Calculated properties

Task: estimate the r²SCAN+rVV10, against HSE06's band edges result for a substitutional Be impurity at the Al site (Be_{Al}) in AlCsMgTe3 [C2/c, #15].
Answer: defect acceptor level above the valence band edge 0.94 eV and deepest defect transition level, from the nearer of the VBM and CBM 0.94 eV

Q: What does r²SCAN+rVV10, against HSE06's band edges give for a substitutional As impurity at the Se site (As_{Se}) in ordered BeTe0.5Se0.5 [Pna21, #33]?
A: The defect acceptor level above the valence band edge is 0.65 eV and the deepest defect transition level, from the nearer of the VBM and CBM is 0.65 eV.

Q: What does r²SCAN+rVV10, against HSE06's band edges give for a substitutional Li impurity at the Mg site (Li_{Mg}) in Cl6MgPb [P-31c, #163]?
A: The defect acceptor level above the valence band edge is 1.49 eV and the deepest defect transition level, from the nearer of the VBM and CBM is 1.37 eV.

Q: What does r²SCAN+rVV10, against HSE06's band edges give for a substitutional P impurity at the S site (P_{S}) in beta-GeS2?
A: The defect acceptor level above the valence band edge is 2.06 eV, the deepest defect transition level, from the nearer of the VBM and CBM is 1.41 eV, the E_peak of the acceptor emission is 1.07 eV and the classical energy barrier to non-radiative capture at the defect is 0.85 eV.

Q: What does r²SCAN+rVV10, against HSE06's band edges give for a substitutional N impurity at the O site (N_{O}) in CaO4Sb2 [C2/m, #12]?
A: The defect acceptor level above the valence band edge is 1.14 eV and the depth of the deepest energy level introduced by nitrogen is 1.14 eV.

Q: What does r²SCAN+rVV10, against HSE06's band edges give for a substitutional Be impurity at the Al site (Be_{Al}) in AlBaKTe3 [Pnma, #62]?
A: The defect acceptor level above the valence band edge is 0.63 eV and the deepest defect transition level, from the nearer of the VBM and CBM is 0.63 eV.

Q: What does a hydrogen-like model (on r²SCAN+rVV10's band mass) give for H at an interstitial site (H_{i}) in AlAsBeGaSbTe [P3m1, #156] (remark: a hydrogen-like estimate)?
A: The defect acceptor level above the valence band edge is 0.04 eV and the deepest defect transition level, from the nearer of the VBM and CBM is 0.04 eV.

Task: estimate the r²SCAN+rVV10, against HSE06's band edges result for an Ag vacancy defect (Vac_{Ag}) in AgCsSiTe3 [C2/m, #12].
Answer: defect acceptor level above the valence band edge 0.54 eV and deepest defect transition level, from the nearer of the VBM and CBM 0.54 eV

Q: What does r²SCAN, against HSE06's band edges give for Ne at an interstitial site (Ne_{i}) in Al3BBeMgO8 [Pmn21, #31]?
A: The defect acceptor level above the valence band edge is 8.13 eV.

Task: estimate the r²SCAN, against HSE06's band edges result for a substitutional N impurity at the O site (N_{O}) in β-B4O7Sn.
Answer: defect acceptor level above the valence band edge 1.13 eV and depth of the deepest energy level introduced by nitrogen 1.13 eV

Task: estimate the r²SCAN, against HSE06's band edges result for P on S's site in Ba2PdAl2Si3S12 [I4/mcm].
Answer: defect acceptor level above the valence band edge 1.66 eV and deepest defect transition level, from the nearer of the VBM and CBM 1.33 eV

Q: What does r²SCAN, against HSE06's band edges give for Mg on Al's site in BiAlSiO5 [P21/c]?
A: The defect acceptor level above the valence band edge is 0.79 eV and the deepest defect transition level, from the nearer of the VBM and CBM is 0.79 eV.

Task: estimate the r²SCAN, against HSE06's band edges result for Sn on Sb's site in CsSbSe2 [C2/c].
Answer: defect acceptor level above the valence band edge 1.27 eV and deepest defect transition level, from the nearer of the VBM and CBM 1.23 eV

Task: estimate the r²SCAN, against HSE06's band edges result for a substitutional Li impurity at the Zn site (Li_{Zn}) in S4SnZn2 [I-4, #82].
Answer: defect acceptor level above the valence band edge 0.53 eV, deepest defect transition level, from the nearer of the VBM and CBM 0.53 eV, E_peak of the acceptor emission 1.47 eV and classical energy barrier to non-radiative capture at the defect 0.92 eV

Task: estimate the r²SCAN, against HSE06's band edges result for a substitutional Be impurity at the Al site (Be_{Al}) in AgAl2NaO4 [Pc, #7].
Answer: defect acceptor level above the valence band edge 1.57 eV and deepest defect transition level, from the nearer of the VBM and CBM 1.57 eV

Task: estimate the r²SCAN+rVV10, against HSE06's band edges result for a substitutional P impurity at the S site (P_{S}) in AlGaLi2S5Zn [C2, #5].
Answer: defect acceptor level above the valence band edge 1.21 eV, deepest defect transition level, from the nearer of the VBM and CBM 1.21 eV, E_peak of the acceptor emission 2.56 eV and classical energy barrier to non-radiative capture at the defect 3.47 eV